Computed values

formula  symmetry  method  E$_{f}$ [eV/atom]  experiment
ottemannite Sn$_{2}$S$_{3}$  -  DFT-PBE  -0.4  formation enthalpy -0.546 eV/atom (298 K)
L21 Ni$_{2}$NbAl  -  HSE06+D3  -0.5  -
YbB$_{6}$  Pm$\bar{3}$m  PBE0  -0.4  -
AuTeI  P21/c  SCAN  -0.2  -
SrB$_{6}$  Pm$\bar{3}$m  r2SCAN-L  -0.5  formation enthalpy -50.4 kcal/mol (298 K)
MnGeAs$_{2}$  I$\bar{4}$2d  revPBE  0.0  -
CrB  Cmcm  DFT-r2SCAN  -0.4  formation enthalpy -75.4 kJ/mol (orthorhombic)
CsCl-type TmAu  -  MS2  -0.9  -